First-principles data

1. TaMnIrAl [F-43m], under uniaxial strain of +1.5% in the [111] direction: MACE-MPA-0 (machine-learned potential) volume 14.3 Å³/atom
2. In2P2S2Te5Se [P1], under uniaxial strain of +0.5% in the [010] direction: r²SCAN volume 32.8 Å³/atom